compound & space group & system & functional & remark & result \\
\hline
rock-salt indium monotelluride & - & Sr dopant on an In site ($\mathrm{Sr_{In}}$), 1 of 16 replaced & SG4 & - & density of states within about 0.4 eV of the Fermi energy 0.440 states/eV per atom \\
La$_6$CN$_2$O$_3$ & C2/m & - & DFT (PBEsol) & - & density of states within about 0.4 eV of the Fermi energy 0.260 states/eV per atom \\
V2GaC & P63/mmc & Fe substituting for Ga, 1 in 8 & r2SCAN+rVV10 & - & density of states within about 0.4 eV of the Fermi energy 0.529 states/eV per atom; spin polarisation near the Fermi level 1.41 %; net spin magnetic moment per cell 2.25 Bohr magnetons; highest spin moment of any atom 3.036 Bohr magnetons \\
InPd$_{14}$Mg & P4/mmm & neutral Pd-site vacancy ($\mathrm{V_{Pd}}$) (site 4 of 5), 32-atom host supercell & DFT (PBEsol) & - & density of states within about 0.4 eV of the Fermi energy 1.181 states/eV per atom \\
MoTa$_2$Zr$_2$C$_5$ & C2/m & neutral interstitial C ($\mathrm{C_{i}}$), 30-atom host supercell & hybrid DFT (HSE06) & - & density of states within about 0.4 eV of the Fermi energy 0.259 states/eV per atom \\
TaTi$_2$B$_6$ & P-31m & neutral Ta-site vacancy ($\mathrm{V_{Ta}}$), 54-atom host supercell & hybrid DFT (HSE06) & - & density of states within about 0.4 eV of the Fermi energy 0.140 states/eV per atom \\
ScPd2Ag & P4/mmm & Cd substituting for Ag, 1 in 8 & LDA (VWN) & - & density of states within about 0.4 eV of the Fermi energy 0.672 states/eV per atom \\
Mg2HfPd9 & P4/mmm & In substituting for Mg, 1 in 4 & DFT (r2SCAN) & - & density of states within about 0.4 eV of the Fermi energy 0.701 states/eV per atom \\
YNi4GaAl2 & R-3m & - & BLYP & doubtful: the average over energy may be far from the value at the Fermi level itself, and can even change the other way & density of states within about 0.4 eV of the Fermi energy 0.504 states/eV per atom \\
Pt$_2$RuNb & P4/mmm & Cu dopant on a Pt site ($\mathrm{Cu_{Pt}}$), with 12.5% copper & r2SCAN+SOC & - & density of states within about 0.4 eV of the Fermi energy 0.497 states/eV per atom \\
PtRh$_2$Mg$_6$ & P-3m1 & Zn dopant on a Pt site ($\mathrm{Zn_{Pt}}$), 1 of 4 replaced & DFT (r2SCAN) & - & density of states within about 0.4 eV of the Fermi energy 0.361 states/eV per atom \\
thallium monotelluride & C2/c & Si dopant on a Tl site ($\mathrm{Si_{Tl}}$), 1 of 16 replaced & DFT (PBEsol) & doubtful & density of states within about 0.4 eV of the Fermi energy 0.218 states/eV per atom \\